Simulation summary

1. BaPt2 (Fd-3m): LDA computed band gap 0.0 eV
2. cubic KTaO3: TPSS computed band gap 2.3 eV [experiment: band gap 3.5 eV (perovskite)]
3. Pt7Li (Fm-3m): LDA computed band gap 0.0 eV
4. 2H-SnS2 (P-3m1), at 6 GPa: HSE06@PBE computed band gap 1.5 eV [experiment: SnS2 (P-3m1): band gap 2.1 eV (n-type)]